Simulation summary

* Al replacing Ni at the coincident-site interface formed by Si-terminated NiSi2(111) and Ta-terminated WC-type TaN(0001), one solute atom per 0.88 nm², with TaN strained -1% and -1% to fit a 7:12 surface-cell match at 10.9° rotation: DFT (r2SCAN) (remark: not checked against measurements; an idealized interface, with no sites tried inside the TaN; the host has moments that may be an artifact; the conductor would break within itself first) free-surface segregation energy from a substitutional site in bulk NiSi2 (negative if bound) (solute on the NiSi2 fracture surface) -0.87 eV